Simulation summary

r²SCAN run on defect chalcopyrite CdAl₂Te₄ finished: formation energy = -0.59 eV/atom